Computed values

| formula | symmetry | method | result |
|---|---|---|---|
| triclinic C28H36N12 | No. 2 | r²SCAN+rVV10 | calculated energy gap 2.37 eV |
| NdScGe | I4/mmm | DFT (r2SCAN) | mean Nd Bader volume 24.1 Å^3; mean Sc Bader volume 16.0 Å^3; mean Ge Bader volume 34.4 Å^3 |
| monoclinic C3H5CuN4S | No. 14 | r²SCAN+rVV10 | m*h,b 1.8 m₀; m* of holes at 4° from the c-axis 7.0 m₀; effective hole mass along a direction tilted 4° from the normal to the b–c plane 46 m₀ |
| monoclinic La2HCl3 | No. 12 | r²SCAN+rVV10 | E_hull 45 meV/atom; energy of cohesion 4.54 eV/atom; mass density 4.18 g/cm³ |
| monoclinic Cu2(AsO4)Cl | No. 11 | DFT (r2SCAN) | elastic modulus c46 13.1 GPa |
| rhombohedral Ba7CaIr2O12 | No. 155 | hybrid DFT (HSE06) | calculated minimum direct energy gap 1.33 eV |
| tetragonal SrRh4Zn8 | No. 139 | DFT (r2SCAN) | mean Sr Bader volume 16.7 Å^3; mean Rh Bader volume 18.7 Å^3; mean Zn Bader volume 14.1 Å^3 |
| orthorhombic Y12Co5Ag | No. 71 | DFT (r2SCAN) | mean Y Bader volume 20.7 Å^3; mean Co Bader volume 28.0 Å^3; mean Ag Bader volume 41.8 Å^3 |
| orthorhombic Ba2VN3 | No. 64 | r²SCAN + spin-orbit coupling | spin splitting of the valence band 0.00 meV; linear-in-k valence-band spin-splitting parameter 0.00 eV Å; conduction-band spin splitting 0.00 meV; coefficient α of the linear-in-k spin splitting in the conduction band 0.00 eV Å |
| Sc2GaAl2 | P4/mbm | DFT (r2SCAN) | volume per atom 19.1 A^3/atom |
| triclinic C6H16FeN2O6P2 | No. 2 | r²SCAN+rVV10 | N 2p orbital occupancy per atom 3.0; centroid of the occupied N 2p PDOS (E_VBM = 0) -6.15 eV; H 1s orbital occupancy per atom 0.5; centroid of the occupied H 1s PDOS (E_VBM = 0) -6.35 eV; Fe 3d orbital occupancy per atom 6.7; centroid of the occupied Fe 3d PDOS (E_VBM = 0) -1.61 eV |
| tetragonal La2MgZr | No. 123 | DFT (r2SCAN) | free-carrier plasma frequency 4.05 eV; rms electron group velocity at EF 4.17 ×10⁵ m/s; ρλ 13.3 ×10⁻¹⁶ Ω m²; min. plasma freq. 3.39 eV; maximum plasma energy ħω_p 4.34 eV; electrical resistivity times electron mean free path (ρ·λ) for transport along the best axis 11.6 ×10⁻¹⁶ Ω m² |